At the r²SCAN level, an In atom (bonded to 6 O; 2.82 Å from the defect) at interstitial H (charge -1; as a hydroxyl; nearest metals Zn at 2.3 Å, Ga at 2.3 Å, In at 2.5 Å, Ga at 2.8 Å and In at 2.8 Å) in amorphous InGaZnO4 generated with a cooling rate of 3 K/ps (remark: such values missed their lab check, which had only other elements; a learned potential made the glass; it may ionize in a larger cell; metals trap two of the electrons, and in HSE06 such forms are almost never as stable as charge +1) shows a quadrupole coupling constant C_Q of ¹¹⁵In of 203 MHz and an electric-field-gradient (EFG) asymmetry η of 0.41.